With r2SCAN, we obtain for an O atom (bonded to 1 In, 2 Ga and 1 Zn; 2.83 Å from the defect) at an O vacancy holding one H (charge -1; as H on metal; the missing O was bonded to 2 In, 1 Ga and 1 Zn; nearest metals In at 1.9 Å, Ga at 1.9 Å, Zn at 2.0 Å, In at 2.7 Å and Ga at 3.6 Å) in amorphous InGaZnO4 (cooled at 270 K/ps) (remark: such values missed their lab check; a learned potential made the glass; it may ionize in a larger cell; metals trap two of the electrons, and in HSE06 such forms are almost never as stable as charge +1) a ¹⁷O QCC (C_Q) of 1.93 MHz and an asymmetry parameter of the nuclear quadrupole interaction of 0.58. Calculations on an O atom (bonded to 1 Ga and 3 Zn; 3.16 Å from the defect) at interstitial H (charge -1; as H on metal; nearest metals Zn at 1.6 Å, Zn at 1.8 Å, Zn at 2.8 Å, Zn at 3.2 Å and Ga at 3.3 Å) in amorphous oxide of Ga and Zn in the atomic ratio 1:2 with r2SCAN (remark: such values missed their lab check; a learned potential made the glass; usually not the lowest form at this charge; includes a lasting rearrangement of the glass) yield a ¹⁷O QCC (C_Q) of 1.67 MHz and an asymmetry parameter of the nuclear quadrupole interaction of 0.16. Calculations on an O atom (bonded to 3 In and 1 Ga at 1.87 to 2.41 Å) in amorphous oxide with a metal composition of In:Ga:Zn = 2:2:1 (undefected host, quenched structure no. 8) with LAK on r²SCAN geometries (remark: such values missed their lab check; a learned potential made the glass) yield a ¹⁷O QCC (C_Q) of 2.18 MHz. With HSE06 on r²SCAN geometries, we obtain for an O atom (bonded to 4 In; 2.59 Å from the defect) at an O vacancy (charge 0; the missing O was bonded to 2 In and 2 Zn; nearest metals In at 2.1 Å, Zn at 2.1 Å, Zn at 2.6 Å, In at 3.2 Å and In at 3.5 Å) in amorphous In-Ga-Zn oxide (In:Ga:Zn = 4:2:3) (remark: such values missed their lab check; a learned potential made the glass; it may ionize in a larger cell; includes a lasting rearrangement of the glass) a ¹⁷O QCC (C_Q) of -3.70 MHz. Calculations on an O atom (bonded to 1 In, 1 Ga and 1 Zn; 2.85 Å from the defect) at an O vacancy holding two H (charge 0; as two H on metals; the missing O was bonded to 1 In and 3 Zn; nearest metals Zn at 1.9 Å, Zn at 2.1 Å, Zn at 2.3 Å, In at 2.6 Å and Zn at 3.1 Å) in amorphous oxide with a metal composition of In:Ga:Zn = 1:1:4 with r2SCAN (remark: such values missed their lab check; a learned potential made the glass) yield a ¹⁷O QCC (C_Q) of 4.23 MHz and an asymmetry parameter of the nuclear quadrupole interaction of 0.42. Calculations on an O atom (bonded to 2 In and 2 Zn; 3.63 Å from the defect) at interstitial H (charge -1; as a hydroxyl; nearest metals Zn at 2.2 Å, Zn at 2.4 Å, Zn at 2.4 Å, Zn at 2.4 Å and Zn at 2.4 Å) in amorphous oxide of In and Zn in the atomic ratio 1:3 with LAK on r²SCAN geometries (remark: such values missed their lab check; a learned potential made the glass; it may ionize in a larger cell; metals trap two of the electrons, and in HSE06 such forms are almost never as stable as charge +1) yield a ¹⁷O QCC (C_Q) of -1.46 MHz. With r2SCAN, we obtain for an O atom (bonded to 4 In; 3.61 Å from the defect) at an O vacancy holding two H (charge +2; as one H on metal and a hydroxyl; the missing O was bonded to 2 In and 2 Zn; nearest metals In at 2.0 Å, Zn at 2.2 Å, In at 2.4 Å, Zn at 2.7 Å and Zn at 3.1 Å) in amorphous oxide with a metal composition of In:Ga:Zn = 3:1:1 (remark: such values missed their lab check; a learned potential made the glass) a ¹⁷O QCC (C_Q) of 2.16 MHz and an asymmetry parameter of the nuclear quadrupole interaction of 0.14. Calculations on an O atom (bonded to 2 Ga and 1 Zn at 1.85 to 1.96 Å) in amorphous oxide of Ga and Zn in the atomic ratio 1:1 (undefected host, quenched structure no. 2) with HSE06 on r²SCAN geometries (remark: such values missed their lab check; a learned potential made the glass) yield a ¹⁷O QCC (C_Q) of 4.85 MHz. With r2SCAN, we obtain for an O atom (bonded to 2 Ga and 1 Zn; 3.50 Å from the defect) at interstitial H (charge +1; as a hydroxyl; nearest metals Ga at 2.4 Å, Zn at 2.5 Å, Zn at 2.8 Å, Zn at 2.9 Å and Zn at 2.9 Å) in amorphous oxide with a metal composition of In:Ga:Zn = 1:3:2 (remark: such values missed their lab check; a learned potential made the glass) a ¹⁷O QCC (C_Q) of 4.04 MHz and an asymmetry parameter of the nuclear quadrupole interaction of 0.86. Calculations on an O atom (bonded to 1 In and 3 Zn; 3.02 Å from the defect) at an O vacancy holding one H (charge +1; as H on metal; the missing O was bonded to 2 In and 2 Zn; nearest metals Zn at 1.9 Å, In at 2.1 Å, In at 2.5 Å, Zn at 3.0 Å and Ga at 3.4 Å) in amorphous In-Ga-Zn oxide (In:Ga:Zn = 1:1:2) with HSE06 on r²SCAN geometries (remark: such values missed their lab check; a learned potential made the glass; the sign means little, as η is near 1) yield a ¹⁷O QCC (C_Q) of -1.24 MHz. With LAK on r²SCAN geometries, we obtain for an O atom (bonded to 2 In, 1 Ga and 1 Zn; 3.00 Å from the defect) at interstitial H (charge -1; as a hydroxyl; nearest metals In at 2.6 Å, Zn at 2.7 Å, In at 2.7 Å, In at 2.7 Å and In at 2.8 Å) in amorphous oxide with a metal composition of In:Ga:Zn = 2:1:2 (remark: such values missed their lab check; a learned potential made the glass; it may ionize in a larger cell; metals trap two of the electrons, and in HSE06 such forms are almost never as stable as charge +1; includes a lasting rearrangement of the glass) a ¹⁷O QCC (C_Q) of -1.40 MHz. Calculations on an O atom (bonded to 4 In; 2.82 Å from the defect) at interstitial H (charge -1; as a hydroxyl; nearest metals In at 2.6 Å, Zn at 2.6 Å, In at 2.7 Å, Zn at 2.7 Å and In at 2.8 Å) in amorphous oxide with a metal composition of In:Ga:Zn = 5:1:6 with r2SCAN (remark: such values missed their lab check; a learned potential made the glass; the structure isn't a minimum in HSE06; it may ionize in a larger cell; metals trap two of the electrons, and in HSE06 such forms are almost never as stable as charge +1) yield a ¹⁷O QCC (C_Q) of 2.19 MHz and an asymmetry parameter of the nuclear quadrupole interaction of 0.72. Calculations on an O atom (bonded to 2 In and 1 Ga at 1.93 to 2.21 Å) in amorphous In-Ga-Zn oxide (In:Ga:Zn = 1:2:1) (defect-free, quenched sample 1) with r2SCAN (remark: such values missed their lab check; a learned potential made the glass; the sign means little, as η is near 1) yield a ¹⁷O QCC (C_Q) of -3.31 MHz and an asymmetry parameter of the nuclear quadrupole interaction of 0.98. With HSE06 on r²SCAN geometries, we obtain for an O atom (bonded to 2 In and 1 Ga; 2.83 Å from the defect) at an O vacancy (charge 0; the missing O was bonded to 1 In, 1 Ga and 2 Zn; nearest metals In at 1.4 Å, Zn at 1.8 Å, Zn at 2.6 Å, Ga at 3.0 Å and Ga at 3.6 Å) in amorphous In-Ga-Zn oxide (In:Ga:Zn = 3:1:2) (remark: such values missed their lab check; a learned potential made the glass) a ¹⁷O QCC (C_Q) of 4.30 MHz. Calculations on an O atom (bonded to 4 Ga; 3.02 Å from the defect) at interstitial H (charge +1; as a hydroxyl; nearest metals Ga at 2.4 Å, Ga at 2.5 Å, Ga at 2.6 Å, Ga at 2.6 Å and In at 2.7 Å) in amorphous oxide with a metal composition of In:Ga:Zn = 1:4:1 with HSE06 on r²SCAN geometries (remark: such values missed their lab check; a learned potential made the glass) yield a ¹⁷O QCC (C_Q) of -2.51 MHz. With HSE06 on r²SCAN geometries, we obtain for an O atom (bonded to 4 In at 2.10 to 2.22 Å) in amorphous form of In2O3 (undefected host, quenched structure no. 2) (remark: such values missed their lab check; a learned potential made the glass) a ¹⁷O QCC (C_Q) of -1.02 MHz. Calculations on an O atom (bonded to 3 In and 1 Ga; 2.90 Å from the defect) at interstitial H (charge +1; as a hydroxyl; nearest metals Ga at 2.3 Å, In at 2.5 Å, Ga at 2.7 Å, Ga at 2.8 Å and In at 3.1 Å) in amorphous oxide of In and Ga in the atomic ratio 1:2 with HSE06 on r²SCAN geometries (remark: such values missed their lab check; a learned potential made the glass) yield a ¹⁷O QCC (C_Q) of -2.07 MHz. With LAK on r²SCAN geometries, we obtain for an O atom (bonded to 3 In and 1 Zn; 2.50 Å from the defect) at an O vacancy (charge +2; the missing O was bonded to 3 In; nearest metals In at 1.9 Å, In at 2.1 Å, In at 2.6 Å, Zn at 2.9 Å and Zn at 3.3 Å) in amorphous oxide of In and Zn in the atomic ratio 1:1 (remark: such values missed their lab check; a learned potential made the glass; the sign means little, as η is near 1) a ¹⁷O QCC (C_Q) of 2.96 MHz. With r2SCAN, we obtain for an O atom (bonded to 4 In; 3.55 Å from the defect) at an O vacancy (charge +2; the missing O was bonded to 3 In; nearest metals In at 1.7 Å, In at 2.3 Å, In at 2.4 Å, In at 3.1 Å and In at 3.3 Å) in amorphous oxide with a metal composition of In:Ga:Zn = 10:1:1 (remark: such values missed their lab check; a learned potential made the glass; includes a lasting rearrangement of the glass) a ¹⁷O QCC (C_Q) of 0.69 MHz and an asymmetry parameter of the nuclear quadrupole interaction of 0.33. With HSE06 on r²SCAN geometries, we obtain for an O atom (bonded to 2 In and 2 Zn; 3.94 Å from the defect) at interstitial H (charge -1; as H on metal; nearest metals In at 1.8 Å, Zn at 1.9 Å, In at 2.3 Å, Ga at 2.5 Å and Zn at 3.4 Å) in amorphous In-Ga-Zn oxide (In:Ga:Zn = 5:1:3) (remark: such values missed their lab check; a learned potential made the glass; usually not the lowest form at this charge) a ¹⁷O QCC (C_Q) of -2.16 MHz. Calculations on an O atom (bonded to 3 In and 1 Zn; 3.63 Å from the defect) at interstitial H (charge -1; as a hydroxyl; nearest metals In at 2.3 Å, Zn at 2.4 Å, In at 2.5 Å, Zn at 2.5 Å and In at 2.7 Å) in amorphous oxide with a metal composition of In:Ga:Zn = 4:1:1 with r2SCAN (remark: such values missed their lab check; a learned potential made the glass; it may ionize in a larger cell; metals trap two of the electrons, and in HSE06 such forms are almost never as stable as charge +1) yield a ¹⁷O QCC (C_Q) of 3.15 MHz and an asymmetry parameter of the nuclear quadrupole interaction of 0.16.